TlSr$_2$FeO$_5$ [Cmc2$_1$] | r2SCAN+U | absolute local spin moment on Fe including SOC: 3.70 Bohr magnetons
BaRhOF$_4$ [Pbcm] | DFT-r2SCAN | main component V$_{zz}$ of the EFG tensor at Ba: 2.84 ×10²¹ V/m² | EFG asymmetry (Ba): 0.55 | unsigned quadrupole coupling constant (QCC) of Ba: 16.2 MHz | highest zero-field quadrupole resonance frequency of the Ba nuclei: 8.49 MHz | main component V$_{zz}$ of the EFG tensor at Rh: -4.95 ×10²¹ V/m² | EFG asymmetry (Rh): 0.55
CsTbTe2 [P63/mmc] | r2SCAN+rVV10 | effective mass of holes in the a–b plane: 0.43 mₑ
Na2HgGeO4 [Pmn21, No. 31] | DFT-r2SCAN | electron effective mass m$_e$* along the a direction: 0.27 mₑ | electron mass parallel to the c-axis: 0.40 mₑ | electron effective mass along [010]: 0.44 mₑ
BaBiNbO6 [P-31c, No. 163] | DFT-r2SCAN | unsigned quadrupole coupling constant (QCC) of Bi: 42.1 MHz | highest zero-field quadrupole resonance frequency of the Bi nuclei: 7.02 MHz | main component V$_{zz}$ of the EFG tensor at Nb: 0.47 ×10²¹ V/m² | EFG asymmetry (Nb): 0.00 | unsigned quadrupole coupling constant (QCC) of Nb: 3.64 MHz | highest zero-field quadrupole resonance frequency of the Nb nuclei: 0.607 MHz
YPd$_6$Cu$_5$ [Cmmm] | DFT-r2SCAN | Y 4d PDOS at E$_F$ (states/eV/Y atom): 0.25 | Pd 4d PDOS at E$_F$ (states/eV/Pd atom): 0.14 | Cu 3d PDOS at E$_F$ (states/eV/Cu atom): 0.11
Ti$_2$Pd$_9$Pt [P4/mmm] | DFT-r2SCAN | Im ε$_{inter}$ at ħω = 0.5 eV: 52 | Im ε$_{inter}$ at ħω = 0.75 eV: 37 | Im ε$_{inter}$ at ħω = 1 eV: 48 | Im ε$_{inter}$ at ħω = 1.25 eV: 58 | Im ε$_{inter}$ at ħω = 1.5 eV: 53 | Im ε$_{inter}$ at ħω = 2 eV: 36
Ca2Rh5ZnP2 [P4/mbm] | DFT-r2SCAN | unsigned quadrupole coupling constant (QCC) of Zn: 5.06 MHz | highest zero-field quadrupole resonance frequency of the Zn nuclei: 1.52 MHz | main component V$_{zz}$ of the EFG tensor at P: -0.84 ×10²¹ V/m² | EFG asymmetry (P): 0.13